DFT results

Crystal  Space group  Functional  Magnetic moment per atom [μB/atom]
As5 Rb1 Sr2  Cmc2$_1$, #36  r2SCAN+rVV10  0.00
Co1 Pb15 S48  Cm, #8  r2SCAN+rVV10  0.00